Calculated properties

We ran HSE06 with spin-orbit coupling on Ra5Pb2Te4 in R-3m, rhombohedral and found that its excess of the least direct gap over the band gap by HSE06 with spin-orbit coupling is 0.11 eV, its narrowing of HSE06's band gap by spin-orbit coupling is -0.48 eV and its band gap by HSE06 without spin-orbit coupling is 0.00 eV.

When Pd3Sc2S6 in Im-3m, cubic is calculated with HSE06 with spin-orbit coupling, the excess of the least direct gap over the band gap by HSE06 with spin-orbit coupling is 0.00 eV and the narrowing of HSE06's band gap by spin-orbit coupling is 0.08 eV.

We ran HSE06 with spin-orbit coupling on TiTa3O6 in R-3, rhombohedral and found that its excess of the least direct gap over the band gap by HSE06 with spin-orbit coupling is 0.10 eV and its narrowing of HSE06's band gap by spin-orbit coupling is 0.01 eV.

We ran HSE06 with spin-orbit coupling on NaPbTe in P-3m1, trigonal and found that its excess of the least direct gap over the band gap by HSE06 with spin-orbit coupling is 0.30 eV, its narrowing of HSE06's band gap by spin-orbit coupling is -0.53 eV and its band gap by HSE06 without spin-orbit coupling is 0.00 eV.

We ran HSE06 with spin-orbit coupling on BaW2P2Se2 in Pmm2, orthorhombic and found that its excess of the least direct gap over the band gap by HSE06 with spin-orbit coupling is 0.08 eV and its narrowing of HSE06's band gap by spin-orbit coupling is 0.08 eV.

When Hg3(BH4)2Te2 in C2, monoclinic is calculated with HSE06 with spin-orbit coupling, the excess of the least direct gap over the band gap by HSE06 with spin-orbit coupling is 0.00 eV and the narrowing of HSE06's band gap by spin-orbit coupling is 0.16 eV.

When CsMoO3F in I-42m, tetragonal is calculated with HSE06 with spin-orbit coupling, the excess of the least direct gap over the band gap by HSE06 with spin-orbit coupling is 0.00 eV and the narrowing of HSE06's band gap by spin-orbit coupling is 0.00 eV.

We ran HSE06 with spin-orbit coupling on Pb9Ti5O28 in P-1, triclinic and found that its excess of the least direct gap over the band gap by HSE06 with spin-orbit coupling is 0.00 eV and its narrowing of HSE06's band gap by spin-orbit coupling is -0.01 eV.

We ran HSE06 with spin-orbit coupling on In3Al5As8 in P-4 and found that its excess of the least direct gap over the band gap by HSE06 with spin-orbit coupling is 0.00 eV and its narrowing of HSE06's band gap by spin-orbit coupling is 0.11 eV.

We ran HSE06 with spin-orbit coupling on Ag2ZnSiS4 in Pmn2_1, orthorhombic and found that its excess of the least direct gap over the band gap by HSE06 with spin-orbit coupling is 0.00 eV and its narrowing of HSE06's band gap by spin-orbit coupling is 0.00 eV.

When BaIn2Te2Se2 in Cccm, orthorhombic is calculated with HSE06 with spin-orbit coupling, the excess of the least direct gap over the band gap by HSE06 with spin-orbit coupling is 0.23 eV and the narrowing of HSE06's band gap by spin-orbit coupling is 0.17 eV.

When Cs5Ag5ZnAs4 in P2/m, monoclinic is calculated with HSE06 with spin-orbit coupling, the excess of the least direct gap over the band gap by HSE06 with spin-orbit coupling is 0.04 eV and the narrowing of HSE06's band gap by spin-orbit coupling is 0.01 eV.

We ran HSE06 with spin-orbit coupling on ordered FrSr0.75Ca0.25Bi in P4/nmm, tetragonal and found that its excess of the least direct gap over the band gap by HSE06 with spin-orbit coupling is 0.00 eV and its narrowing of HSE06's band gap by spin-orbit coupling is 0.49 eV.

We ran HSE06 with spin-orbit coupling on FrMoO3F in P4bm, tetragonal and found that its excess of the least direct gap over the band gap by HSE06 with spin-orbit coupling is 0.00 eV and its narrowing of HSE06's band gap by spin-orbit coupling is 0.00 eV.

When TlLaTe2 in Fm-3m, cubic is calculated with HSE06 with spin-orbit coupling, the excess of the least direct gap over the band gap by HSE06 with spin-orbit coupling is 0.27 eV and the narrowing of HSE06's band gap by spin-orbit coupling is 0.14 eV.

We ran HSE06 with spin-orbit coupling on Li2CdGeSe4 in Pmn2_1, orthorhombic and found that its excess of the least direct gap over the band gap by HSE06 with spin-orbit coupling is 0.00 eV and its narrowing of HSE06's band gap by spin-orbit coupling is 0.11 eV.

We ran HSE06 with spin-orbit coupling on K2P in R-3m, rhombohedral and found that its excess of the least direct gap over the band gap by HSE06 with spin-orbit coupling is 0.19 eV and its narrowing of HSE06's band gap by spin-orbit coupling is 0.02 eV.

We ran HSE06 with spin-orbit coupling on GeSiH2 in P213 and found that its excess of the least direct gap over the band gap by HSE06 with spin-orbit coupling is 0.05 eV and its narrowing of HSE06's band gap by spin-orbit coupling is 0.02 eV.

When YBiOS2 in P4/nmm, tetragonal is calculated with HSE06 with spin-orbit coupling, the excess of the least direct gap over the band gap by HSE06 with spin-orbit coupling is 0.00 eV and the narrowing of HSE06's band gap by spin-orbit coupling is 0.61 eV.

We ran HSE06 with spin-orbit coupling on PoTeSe in Pmn2_1, orthorhombic and found that its excess of the least direct gap over the band gap by HSE06 with spin-orbit coupling is 0.10 eV, its narrowing of HSE06's band gap by spin-orbit coupling is 0.09 eV and its band gap by HSE06 without spin-orbit coupling is 1.08 eV.

When RbSnAs in P6_3mc, hexagonal is calculated with HSE06 with spin-orbit coupling, the excess of the least direct gap over the band gap by HSE06 with spin-orbit coupling is 0.06 eV and the narrowing of HSE06's band gap by spin-orbit coupling is 0.06 eV.